Task: estimate the DD-PBE0 on HSE06 geometries result for the V_O defect in HZO [Pc] (polar orthorhombic phase, Hf and Zr in alternate (001) planes, charge +1, spin 1/2, on the O site with 1 Hf and 2 Zr at a mean 2.11 Å, about C1 symmetry, nucleus: O with 2 Zr at 2.11 to 2.36 Å and 2 Hf at 2.18 to 2.19 Å, 4.5 Å from the atom with the most spin).
Answer: isotropic hyperfine interaction with the oxygen-17 nucleus -10.1 MHz, anisotropic ¹⁷O hyperfine coupling constant b (A∥ = a + 2b) -3.86 MHz, ¹⁷O CQ -0.87 MHz and spin density integrated over the atom's Voronoi cell 0.061 electrons

Task: estimate the r2SCAN on HSE06 geometries result for Mn on Hf's site in monoclinic HfO2 [P21/c] (charge -2, spin 5/2, about C1 symmetry, nucleus: O with 3 Hf at 2.09 to 2.15 Å and 1 Mn at 2.44 Å, 2.44 Å from the atom with the most spin) (remark: in a test radical the isotropic part was over 25% off the all-electron value).
Answer: isotropic hyperfine interaction with the oxygen-17 nucleus -5.65 MHz and anisotropic ¹⁷O hyperfine coupling constant b (A∥ = a + 2b) -1.15 MHz

Q: What does r2SCAN on HSE06 geometries give for the Ir_Si defect in α-quartz silicon dioxide (charge 0, spin 3/2, about C1 symmetry, nucleus: O with 1 Si at 1.62 Å and 1 Ir at 1.86 Å, 1.86 Å from the atom with the most spin, mean of 2 alike) (remark: in a test radical the isotropic part was over 25% off the all-electron value)?
A: The isotropic hyperfine interaction with the oxygen-17 nucleus is -12.6 MHz and the anisotropic ¹⁷O hyperfine coupling constant b (A∥ = a + 2b) is -7.63 MHz.

Q: What does r2SCAN on HSE06 geometries give for a vacancy of O next to a vacancy of Si in HfSiO4 [I41/amd] (charge -3, spin 1/2, about Cs symmetry, nucleus: O with 1 Si at 1.63 Å and 2 Hf at 2.19 Å, 2.19 Å from the atom with the most spin) (remark: in a test radical the isotropic part was over 25% off the all-electron value)?
A: The isotropic hyperfine interaction with the oxygen-17 nucleus is -20.0 MHz and the anisotropic ¹⁷O hyperfine coupling constant b (A∥ = a + 2b) is -2.17 MHz.

Task: estimate the HSE06 result for a Li_Zn-N_O pair in IGZO [P2/m] (Ga and Zn ordered in rows, charge -1, spin 1/2, on the O site with 2 Ga and 2 Zn at a mean 2.03 Å, about Cs symmetry, nucleus: O with 1 Ga at 2.00 Å and 3 In at 2.19 to 2.21 Å, 2.79 Å from the atom with the most spin, mean of 2 alike).
Answer: isotropic hyperfine interaction with the oxygen-17 nucleus -7.99 MHz, anisotropic ¹⁷O hyperfine coupling constant b (A∥ = a + 2b) -4.17 MHz, ¹⁷O CQ -1.05 MHz, asymmetry of the EFG tensor 0.21, spin density integrated over the atom's Voronoi cell 0.022 electrons and net s-electron spin within the atom's projector augmented-wave sphere 0.001 electrons

Q: What does DD-PBE0 on HSE06 geometries give for the Fe_Al defect in α-aluminum oxide (charge -2, spin 3/2, about C3 symmetry, nucleus: O with 3 Al at 1.77 to 1.87 Å and 1 Fe at 2.02 Å, 2.02 Å from the atom with the most spin, mean of 3 alike)?
A: The isotropic hyperfine interaction with the oxygen-17 nucleus is -6.76 MHz, the anisotropic ¹⁷O hyperfine coupling constant b (A∥ = a + 2b) is -1.46 MHz, the ¹⁷O CQ is 2.18 MHz and the spin density integrated over the atom's Voronoi cell is 0.023 electrons.

Task: estimate the r2SCAN on HSE06 geometries result for a N_O-V_Ga pair in beta-gallium(III) oxide (charge +3, spin 1/2, on the Ga site with 4 O at a mean 1.84 Å and the O site with 3 Ga at a mean 1.91 Å, about Cs symmetry, nucleus: O with 3 Ga at 1.86 to 1.92 Å, 3.89 Å from the atom with the most spin) (remark: in a test radical the isotropic part was over 25% off the all-electron value).
Answer: isotropic hyperfine interaction with the oxygen-17 nucleus -10.1 MHz and anisotropic ¹⁷O hyperfine coupling constant b (A∥ = a + 2b) -1.70 MHz

Q: What does HSE06 give for the Cu_Zr defect in monoclinic zirconium dioxide (charge +1, spin 1, about C1 symmetry, nucleus: O with 1 Cu at 1.84 Å and 2 Zr at 2.36 to 2.44 Å, with the most spin) (remark: a lower, rearranged state exists)?
A: The isotropic hyperfine interaction with the oxygen-17 nucleus is -31.3 MHz, the anisotropic ¹⁷O hyperfine coupling constant b (A∥ = a + 2b) is -64.1 MHz, the ¹⁷O CQ is -12.8 MHz, the asymmetry of the EFG tensor is 0.68, the spin density integrated over the atom's Voronoi cell is 0.913 electrons and the net s-electron spin within the atom's projector augmented-wave sphere is 0.014 electrons.